Calculated properties

crystal & case & method & remark & nearest-neighbour distance from Li [Å] \\
\hline
single interstitial Li atom in a-SnO2 & charge state +1, averaged over the lowest-energy site in each cell & DFT-r2SCAN & this method missed its lab check; a learned potential made the glass & 1.88 \\
single interstitial Li atom in a-Si4O5N2 & charge state +1, averaged over the lowest-energy site in each cell & DFT-r2SCAN & this method missed its lab check; a learned potential made the glass & 2.00 \\